First-principles data

## Au3AgIn5 in I-4m2, (100) surface, 4.6 Å film
r²SCAN results
work function: 4.24 eV

## Heusler SnPd₂Dy, (1 1 0) face, 9.5 Å thin film
GGA-PBEsol results
work function: 3.21 eV